| crystal | space group | functional | volume [Å³ per atom] |
|---|---|---|---|
| AlZn₂ | Cmmm | PET-OMAD-S (machine-learned potential) | 14.9 |